Computed values

bilayer of H-WSTe (Te-W-S from the bottom) on H-WSTe (S-W-Te from the bottom) in AbA CbC stacking, stacking written from the bottom layer up, anion sites capitalized
functional: r²SCAN+rVV10
remark: not checked against measurements
relative stacking energy (AbA BaB set to zero): 43.45 meV per unit cell
interlayer distance between facing atomic planes: 3.904 Å
interlayer shear frequency ω_S in the rigid-layer model: 5.2 cm^-1
interlayer breathing mode of rigid layers: 21.9 cm^-1

bilayer of H-WSeTe (Se-W-Te from the bottom) with its upper layer shifted 5/12 of the cell's long diagonal from AbA AcA stacking, sites lettered from the bottom, anions in capitals, AbA BaB is at 1/3
functional: r²SCAN+rVV10
remark: not checked against measurements
relative stacking energy (AbA BaB set to zero): 12.79 meV per unit cell
interlayer distance between facing atomic planes: 3.468 Å
electrostatic potential jump from the vacuum below to the vacuum above: 1400.0 mV